{"compound": "α-quartz SiO₂", "system": "point defect Pt_Si, charge +1, spin 1/2, about C2 symmetry, nucleus: O with 2 Si at 1.60 to 1.61 Å, 4.27 Å from the atom with the most spin, mean of 2 alike", "method": "r2SCAN on HSE06 geometries", "remark": "the ground state is unsure; in a test radical the isotropic part was over 25% off the all-electron value", "isotropic ¹⁷O hyperfine coupling a [MHz]": -5.35, "axial ¹⁷O hyperfine coupling b (A∥ = a + 2b) [MHz]": -3.41}
{"compound": "monoclinic HfO₂", "system": "point defect P_O, charge +2, spin 1/2, on the O site with 3 Hf at a mean 2.08 Å, about C1 symmetry, nucleus: O with 4 Hf at 2.04 to 2.27 Å, 2.55 Å from the atom with the most spin", "method": "HSE06", "remark": "this charge is never the stable one", "isotropic ¹⁷O hyperfine coupling a [MHz]": -12.6, "axial ¹⁷O hyperfine coupling b (A∥ = a + 2b) [MHz]": -3.53, "quadrupole coupling eQVzz/h of ¹⁷O [MHz]": -1.37, "field-gradient asymmetry η": 0.68, "net spin on the atom (in its Voronoi cell) [electrons]": 0.024, "net s spin on the atom (in its PAW sphere) [electrons]": 0.002}